Simulation summary

Sc2Ga3AlN6 [C2/m] was studied in DFT (PBEsol), where its lowest zone-centre optic mode frequency (negative when imaginary) equals 116.0 cm-1. Within rVV10, a Be_Te center (site 2 of 3) in alpha-diarsenic tritelluride [C2/m, monoclinic] (1-in-18 replacement) is found to have a unit cell dimension a of 14.55 Å, a b-axis lattice constant of 4.058 Å, a length of lattice vector c of 10.34 Å, an average distance from the impurity site to the 5 nearest atoms of 2.493 Å and a ΔV_atom/V_atom of -0.767 %. Ta3NbIr5 [Imm2, orthorhombic] was studied in hybrid DFT (HSE06), where its formation energy per atom equals -0.7 eV atom⁻¹. PdPt5B4 [C2, monoclinic] was studied in BLYP, where its near-Fermi-level density of states (DOS, window half-width ≈ 0.4 eV) equals 0.155 states/eV per atom. A freestanding sheet of titanium(IV) selenide (TiSe2) [P63/mmc, hexagonal] (2L) was studied in r2SCAN+rVV10 (remark: doubtful), where its work function Φ equals 5.7 eV. Within HISS, a neutral Nb_Co center (next to 4 Co, 2 Cr and 6 Nb) in NbCrCo [Amm2, orthorhombic] (calculated in a cell of 36 atoms) is found to have a near-Fermi-level density of states (DOS, window half-width ≈ 0.4 eV) of 0.687 states/eV per atom. CdHgZn2Se4 [Pm, monoclinic] was studied in DFT (r2SCAN), where its volume per atom equals 26 A^3/atom. SnGe2SiTe8 [P-4, tetragonal] was studied in DFT (PBEsol), where its volume per atom equals 33 A^3/atom. Within PBEsol+SOC, Tl2MnSnCl6 [R-3, rhombohedral] (remark: not the ground state) is found to have a net magnetization of 0.5 Bohr magnetons per atom. La4PdPSeS [P2/m, monoclinic] was studied in DFT (r2SCAN), where its calculated bandgap energy equals 0.0 eV. Within PBEsol+DMFT, a Se_O center in dinickel orthosilicate (Ni2SiO4) [Fd-3m, cubic] (1-in-16 replacement) is found to have a long-time d-shell moment in the paramagnet (maximum over sites) of 1.903 Bohr magnetons and a largest instantaneous d-electron local moment of 1.929 Bohr magnetons. Within PBEsol+DMFT, a neutral v_Mo center (site 1 of 3) in Mo3VS5Se3 [P3m1, trigonal] (calculated in a cell of 36 atoms) is found to have a long-time d-shell moment in the paramagnet (maximum over sites) of 0.514 Bohr magnetons and a largest instantaneous d-electron local moment of 1.841 Bohr magnetons.